Computed values

When an In atom (bonded to 6 O; 3.86 Å from the defect) at an O vacancy holding two H (charge +2; as one H on metal and a hydroxyl; the missing O was bonded to 1 In, 1 Ga and 1 Zn; nearest metals Zn at 1.9 Å, Ga at 1.9 Å, In at 2.3 Å, Ga at 3.3 Å and In at 3.7 Å) in amorphous In-Ga-Zn-O (In:Ga:Zn = 3:2:1) is calculated with DFT (r2SCAN) (remark: not checked against measurements; a learned potential made the glass; without the cell's charged background, about 0.2 eV higher per unit of positive charge; with the core hole its sign may differ), the In 1s binding energy shift in the initial-state approximation, relative to the In mean in the pristine film is 0.23 eV and the initial-state In 1s core-level shift (CLS) from the same atom's binding energy in the pristine structure is -0.06 eV.
When an In atom (bonded to 6 O; 3.97 Å from the defect) at an O vacancy holding one H (charge +1; as H on metal; the missing O was bonded to 3 In and 1 Zn; nearest metals In at 2.1 Å, In at 2.2 Å, In at 2.6 Å, Zn at 3.3 Å and In at 3.4 Å) in amorphous ternary oxide containing indium and zinc in a mole ratio of 5 to 1 is calculated with DFT (r2SCAN) (remark: not checked against measurements; a learned potential made the glass; without the cell's charged background, about 0.2 eV higher per unit of positive charge; with the core hole its sign may differ), the In 1s binding energy shift in the initial-state approximation, relative to the In mean in the pristine film is 0.51 eV and the initial-state In 1s core-level shift (CLS) from the same atom's binding energy in the pristine structure is 0.02 eV.
When an In atom (with a share of the trapped electrons; neighbours O at 2.09, 2.14, 2.31 and 2.47 Å; nearest metal Ga at 2.91 Å; 2.96 Å from the defect) at interstitial H (charge -1; as a hydroxyl; nearest metals Ga at 2.4 Å, In at 2.4 Å, Ga at 2.5 Å, Zn at 2.6 Å and Ga at 2.7 Å) in amorphous In-Ga-Zn-O (In:Ga:Zn = 1:4:1) is calculated with DFT (r2SCAN) (remark: not checked against measurements; a learned potential made the glass; metals trap two of the electrons, and in HSE06 such forms are almost never as stable as charge +1; without the cell's charged background, about 0.2 eV higher per unit of positive charge; with the core hole its sign may differ), the In 1s binding energy shift in the initial-state approximation, relative to the In mean in the pristine film is 0.27 eV and the initial-state In 1s core-level shift (CLS) from the same atom's binding energy in the pristine structure is 0.14 eV.
When an In atom (bonded to 6 O; to 5 O without the defect; 3.60 Å from the defect) at an O vacancy holding one H (charge +1; as H on metal; the missing O was bonded to 1 In and 2 Ga; nearest metals Ga at 1.9 Å, In at 2.1 Å, Ga at 2.4 Å, Zn at 2.8 Å and In at 3.6 Å) in amorphous In-Ga-Zn-O (In:Ga:Zn = 1:2:1) is calculated with DFT (r2SCAN) (remark: not checked against measurements; a learned potential made the glass; without the cell's charged background, about 0.2 eV higher per unit of positive charge; with the core hole its sign may differ), the In 1s binding energy shift in the initial-state approximation, relative to the In mean in the pristine film is 0.05 eV and the initial-state In 1s core-level shift (CLS) from the same atom's binding energy in the pristine structure is 0.32 eV.
We ran DFT (r2SCAN) on an In atom (bonded to 5 O; 3.02 Å from the defect) at an O vacancy (charge +2; the missing O was bonded to 4 In; nearest metals In at 2.1 Å, In at 2.1 Å, In at 2.6 Å, In at 3.0 Å and In at 3.5 Å) in non-crystalline In₂O₃ (remark: not checked against measurements; a learned potential made the glass; without the cell's charged background, about 0.2 eV higher per unit of positive charge; with the core hole its sign may differ) and found that its In 1s binding energy shift in the initial-state approximation, relative to the In mean in the pristine film is 0.43 eV and its initial-state In 1s core-level shift (CLS) from the same atom's binding energy in the pristine structure is 0.12 eV.
When an In atom (bonded to 5 O; 3.30 Å from the defect) at an O vacancy (charge +2; the missing O was bonded to 2 In, 1 Ga and 1 Zn; nearest metals Ga at 2.1 Å, Zn at 2.4 Å, In at 2.4 Å, In at 2.7 Å and Ga at 3.0 Å) in amorphous In-Ga-Zn oxide (In:Ga:Zn = 2:1:2) is calculated with DFT (r2SCAN) (remark: not checked against measurements; a learned potential made the glass; includes a lasting rearrangement of the glass; without the cell's charged background, about 0.2 eV higher per unit of positive charge; with the core hole its sign may differ), the In 1s binding energy shift in the initial-state approximation, relative to the In mean in the pristine film is -0.16 eV and the initial-state In 1s core-level shift (CLS) from the same atom's binding energy in the pristine structure is -0.01 eV.
When an In atom (bonded to 6 O; 3.91 Å from the defect) at an O vacancy holding two H (charge +2; as one H on metal and a hydroxyl; the missing O was bonded to 4 In; nearest metals In at 2.1 Å, In at 2.3 Å, In at 2.5 Å, In at 2.6 Å and Ga at 3.3 Å) in amorphous In-Ga-Zn-O (In:Ga:Zn = 4:1:1) is calculated with DFT (r2SCAN) (remark: not checked against measurements; a learned potential made the glass; without the cell's charged background, about 0.2 eV higher per unit of positive charge; with the core hole its sign may differ), the In 1s binding energy shift in the initial-state approximation, relative to the In mean in the pristine film is 0.52 eV and the initial-state In 1s core-level shift (CLS) from the same atom's binding energy in the pristine structure is 0.27 eV.
We ran DFT (r2SCAN) on an In atom (bonded to 6 O; 3.36 Å from the defect) at interstitial H (charge -1; as H on metal; nearest metals Zn at 1.6 Å, Zn at 1.7 Å, In at 3.1 Å, In at 3.4 Å and Zn at 3.4 Å) in amorphous In-Ga-Zn-O (In:Ga:Zn = 5:1:6) (remark: not checked against measurements; a learned potential made the glass; usually not the lowest form at this charge; includes a lasting rearrangement of the glass; without the cell's charged background, about 0.2 eV higher per unit of positive charge; with the core hole its sign may differ) and found that its In 1s binding energy shift in the initial-state approximation, relative to the In mean in the pristine film is 0.22 eV and its initial-state In 1s core-level shift (CLS) from the same atom's binding energy in the pristine structure is 0.24 eV.
We ran DFT (r2SCAN) on an In atom (bonded to 5 O; 3.82 Å from the defect) at an O vacancy holding one H (charge +1; as H on metal; the missing O was bonded to 2 In and 1 Ga; nearest metals Ga at 2.0 Å, In at 2.3 Å, In at 2.7 Å, Zn at 3.7 Å and Ga at 3.8 Å) in amorphous In-Ga-Zn-O (In:Ga:Zn = 10:1:1) (remark: not checked against measurements; a learned potential made the glass; without the cell's charged background, about 0.2 eV higher per unit of positive charge; with the core hole its sign may differ) and found that its In 1s binding energy shift in the initial-state approximation, relative to the In mean in the pristine film is 0.41 eV and its initial-state In 1s core-level shift (CLS) from the same atom's binding energy in the pristine structure is -0.04 eV.
When an In atom (bonded to 4 O and 1 H; to 5 O without the defect; 2.12 Å from the defect) at an O vacancy holding one H (charge +1; as H on metal; the missing O was bonded to 1 In and 2 Ga; nearest metals Ga at 1.9 Å, In at 2.2 Å, Ga at 2.4 Å, Ga at 2.9 Å and Ga at 3.5 Å) in amorphous In-Ga oxide (In:Ga = 1:1) is calculated with DFT (r2SCAN) (remark: not checked against measurements; a learned potential made the glass; without the cell's charged background, about 0.2 eV higher per unit of positive charge; with the core hole its sign may differ), the In 1s binding energy shift in the initial-state approximation, relative to the In mean in the pristine film is 0.76 eV and the initial-state In 1s core-level shift (CLS) from the same atom's binding energy in the pristine structure is 0.53 eV.
We ran DFT (r2SCAN) on an In atom (bonded to 5 O; to 6 O without the defect; 2.27 Å from the defect) at an O vacancy (charge +2; the missing O was bonded to 2 In and 1 Ga; nearest metals Ga at 2.1 Å, In at 2.2 Å, In at 2.3 Å, In at 3.1 Å and Zn at 3.4 Å) in amorphous In-Ga-Zn-O (In:Ga:Zn = 3:1:1) (remark: not checked against measurements; a learned potential made the glass; without the cell's charged background, about 0.2 eV higher per unit of positive charge; with the core hole its sign may differ) and found that its In 1s binding energy shift in the initial-state approximation, relative to the In mean in the pristine film is -0.14 eV and its initial-state In 1s core-level shift (CLS) from the same atom's binding energy in the pristine structure is 0.19 eV.
When an In atom (bonded to 6 O; 3.86 Å from the defect) at interstitial H (charge -1; as a hydroxyl; nearest metals Zn at 2.5 Å, Zn at 2.6 Å, Zn at 2.6 Å, In at 2.7 Å and In at 2.7 Å) in amorphous In-Zn oxide (In:Zn = 1:2) is calculated with DFT (r2SCAN) (remark: not checked against measurements; a learned potential made the glass; it may ionize in a larger cell; metals trap two of the electrons, and in HSE06 such forms are almost never as stable as charge +1; includes a lasting rearrangement of the glass; without the cell's charged background, about 0.2 eV higher per unit of positive charge; with the core hole its sign may differ), the In 1s binding energy shift in the initial-state approximation, relative to the In mean in the pristine film is -0.07 eV and the initial-state In 1s core-level shift (CLS) from the same atom's binding energy in the pristine structure is 0.04 eV.
We ran DFT (r2SCAN) on an In atom (bonded to 5 O; to 6 O without the defect; 2.39 Å from the defect) at an O vacancy (charge +2; the missing O was bonded to 1 In, 1 Ga and 1 Zn; nearest metals Ga at 1.8 Å, Zn at 2.1 Å, In at 2.4 Å, Zn at 3.3 Å and In at 3.4 Å) in amorphous In-Ga-Zn-O (In:Ga:Zn = 5:1:3) (remark: not checked against measurements; a learned potential made the glass; without the cell's charged background, about 0.2 eV higher per unit of positive charge; with the core hole its sign may differ) and found that its In 1s binding energy shift in the initial-state approximation, relative to the In mean in the pristine film is -0.12 eV and its initial-state In 1s core-level shift (CLS) from the same atom's binding energy in the pristine structure is 0.33 eV.
We ran DFT (r2SCAN) on an In atom (bonded to 5 O; 3.82 Å from the defect) at interstitial H (charge -1; as H on metal; nearest metals Zn at 1.7 Å, Zn at 1.8 Å, Zn at 1.9 Å, Zn at 2.4 Å and Ga at 3.1 Å) in amorphous In-Ga-Zn-O (In:Ga:Zn = 1:3:6) (remark: not checked against measurements; a learned potential made the glass; usually not the lowest form at this charge; includes a lasting rearrangement of the glass; without the cell's charged background, about 0.2 eV higher per unit of positive charge; with the core hole its sign may differ) and found that its In 1s binding energy shift in the initial-state approximation, relative to the In mean in the pristine film is 0.12 eV and its initial-state In 1s core-level shift (CLS) from the same atom's binding energy in the pristine structure is -0.14 eV.
We ran DFT (r2SCAN) on an In atom (bonded to 5 O; 3.88 Å from the defect) at an O vacancy with one H 4.1 Å away (charge -1; as H on metal; the missing O was bonded to 1 In and 3 Zn; the metals nearest to the vacant site are In at 1.4 Å, Zn at 1.8 Å, Zn at 2.1 Å, Zn at 2.7 Å and Zn at 3.3 Å) in amorphous ternary oxide containing indium and zinc in a mole ratio of 1 to 3 (remark: not checked against measurements; a learned potential made the glass; it may ionize in a larger cell; metals trap two of the electrons, and in HSE06 such forms are almost never as stable as charge +1; without the cell's charged background, about 0.2 eV higher per unit of positive charge; with the core hole its sign may differ) and found that its In 1s binding energy shift in the initial-state approximation, relative to the In mean in the pristine film is 0.32 eV and its initial-state In 1s core-level shift (CLS) from the same atom's binding energy in the pristine structure is 0.03 eV.
We ran DFT (r2SCAN) on an In atom (bonded to 5 O; 3.91 Å from the defect) at two interstitial H from a split H2 (charge 0; as one H on metal and a hydroxyl; the metals nearest to either H are Zn at 1.7 Å, In at 2.1 Å, In at 2.6 Å, In at 2.8 Å and In at 2.9 Å) in amorphous In-Zn oxide (In:Zn = 2:1) (remark: not checked against measurements; a learned potential made the glass; with the core hole its sign may differ) and found that its In 1s binding energy shift in the initial-state approximation, relative to the In mean in the pristine film is 0.43 eV and its initial-state In 1s core-level shift (CLS) from the same atom's binding energy in the pristine structure is 0.12 eV.